Simulation summary

BiGaSe₂Te [P3m1, trigonal]; LDA; electronic density of states near the Fermi level (within about 0.4 eV): 0.140 states/eV per atom
AcAsLi₃P [C2/m, monoclinic]; HSE06; GH: 41.19 GPa; VRH-averaged elastic modulus E: 98.51 GPa; energy of mixing ΔE_mix (reference states: Li₃AcP₂ and Li₃AcAs₂, both in space group P3̄m1): 2.493 meV atom⁻¹; VRH Poisson's ratio: 0.196; polycrystalline P-wave velocity: 4.667 km/s; transverse elastic wave velocity in the polycrystal: 2.870 km/s
(001)-oriented Ni₃V₂ surface [Cmcm, orthorhombic], 8.2 Å film; PBEsol; work function φ: 4.94 eV
AgAuInPd [P4₂/mmc, tetragonal], neutral gold-on-indium antisite defect, 32-atom cell; PBEsol; electronic density of states near the Fermi level (within about 0.4 eV): 0.346 states/eV per atom
Rb2MoBr5I [I4mm], neutral Mo vacancy, 36-atom cell; r2SCAN+rVV10; electronic density of states near the Fermi level (within about 0.4 eV): 0.352 states/eV per atom; spin polarization near the Fermi level: 81.30 %; total spin magnetic moment of the cell: 6.001 μB; largest local spin magnetic moment μ_spin: 1.703 μB
AlCaF₆ [Fm3̄m, cubic], neutral calcium-on-aluminum antisite defect, 32-atom cell, from the pure elements; SevenNet-0 (machine-learned potential); ΔEf: 5.54 eV
TaTi₂Zn₆ [P6/mmm, hexagonal]; PET-MAD-S 1.6 (machine-learned potential); incompressibility: 105 GPa
Se₂SmTl [R3̄m, rhombohedral]; HSE06; theoretical Eg: 0.00 eV